Calculated properties

| crystal | symmetry | functional | remark | formation energy [eV/atom] | measured |
|---|---|---|---|---|---|
| HfTiMoPd | No. 216 | MS1 | - | -0.5 | - |
| Hf3Se4Te2 | No. 164 | rev-vdW-DF2 | - | -1.3 | - |
| GaAlNSb | No. 115 | optB88-vdW | doubtful: it includes the strain energy of another functional's geometry | -0.3 | - |
| Nb3In | No. 65 | PET-OMat-S (machine-learned potential) | - | 0.0 | - |
| BeAu2SiS4 | No. 82 | r²SCAN+SOC | - | -0.5 | - |
| Sr2Li2SSeF2 | P4mm | PBEsol | - | -2.5 | - |
| Cs2ScGaTe4 | No. 5 | r2SCAN | - | -1.2 | - |
| AgZnSn | No. 186 | MS1 | doubtful: it includes the strain energy of another functional's geometry | 0.1 | - |
| MgBeSbH | No. 156 | rSCAN | - | -0.1 | - |
| Na4BrCl3 | No. 221 | PET-MAD-S 1.6 (machine-learned potential) | - | -2.0 | - |
| CaF2 | No. 136 | PET-MAD-S 1.6 (machine-learned potential) | - | -4.2 | CaF2 (Fm-3m): formation enthalpy = -290.3 kcal/mol |
| BaYPd2P2 | No. 164 | PBEsol | - | -1.2 | - |
| TaTiC2 | No. 187 | PBEsol | - | -0.1 | - |
| HfTiTe6 | No. 6 | rVV10 | - | -0.5 | - |
| CaMg3Sc2Ag6 | I4mm | r2SCAN | - | -0.2 | - |
| B7NP6 | R3 | PET-OMat-S+D3(BJ) (machine-learned potential) | - | -0.4 | - |
| HfRuIBr5 | No. 8 | rVV10 | - | -1.2 | - |
| BaPdSi3 | I4mm | PBEsol | - | -0.6 | - |
| InB2AlP4 | No. 6 | PBEsol | - | 0.0 | - |
| Sc6Al2O | Fm-3m | HSE06 | doubtful: it includes the strain energy of another functional's geometry | -0.9 | - |
| LiCaZnF6 | No. 149 | PET-MAD-S 1.6 (machine-learned potential) | - | -3.0 | - |
| Ag5BrI4 | I4/mmm | LDA | doubtful: it includes the strain energy of another functional's geometry | -0.4 | - |
| Y3Zn2Ga | P4/mmm | HSE06 | - | -0.5 | - |
| IrPtNiSi3 | R3m | r²SCAN+rVV10 | - | -0.4 | - |
| Ti8CN | No. 225 | OFR2 | - | -0.6 | - |
| LaYO2 | No. 166 | TM | - | -2.9 | - |
| Mg4ZnO5 | No. 12 | PBEsol | - | -2.5 | - |
| PtPd3 | No. 65 | RPA@r²SCAN | - | -0.1 | - |
| WRu2Si | No. 123 | LDA | - | -0.4 | - |
| La3RhAl3Sn2 | No. 189 | PET-OMat-S (machine-learned potential) | - | -0.7 | - |
| Be2Si2BiSb3 | No. 5 | r2SCAN | - | 0.1 | - |
| Hg3AsClI2 | Pm | r2SCAN | - | -0.4 | - |